Calculated properties

Cr-substituted Pbca HfO2 (antipolar orthorhombic), Cr/(all cations) = 12.5%, compensating O vacancy site fraction = 3.12%, zero stress, one Hf28Cr4O62 special quasirandom structure (SQS); DFT-r2SCAN (remark: not checked against measurements); minimum pseudocubic lattice parameter: 5.004 angstrom; median of the three pseudocubic lattice parameters: 5.030 angstrom; longest cell edge in the pseudocubic setting: 5.184 angstrom